Calculated properties

According to DFT-r2SCAN, potassium strontium vanadate (P2_12_12_1) (temp. 300 K) has a third-order anharmonic force in classically sampled thermal configurations as a percent of the harmonic force of 16, a 4ph percentage of the scattering rate of heat-carrying modes of 16 and an off-diagonal contribution to lattice thermal conductivity in percent of 28.
At the DFT-r2SCAN level, CsHIF7 (P-1) shows a vibrational Helmholtz free energy at 50 K of 66 meV/atom, a vibrational Helmholtz free energy at 100 K of 61 meV/atom, a vibrational Helmholtz free energy at 200 K of 42 meV/atom, a vibrational Helmholtz free energy at 298 K of 15 meV/atom, a vibrational Helmholtz free energy at 600 K of -107 meV/atom and a vibrational Helmholtz free energy at 1000 K of -323 meV/atom.